Calculated properties

Within LDA, SnCdGe₂O₄ (space group I4mm, No. 107) is found to have a volume per atom of 14.8 Å3/atom.
Within MACE-MPA-0 (machine-learned potential), NiPd₃Pt₄Si₈ (space group Pm, No. 6) (biaxially strained by +3% in the (001) plane) is found to have a strain-induced change in total energy of 20.27 meV per atom and an average of the two in-plane principal stresses (tension taken as positive) of 7.022 GPa.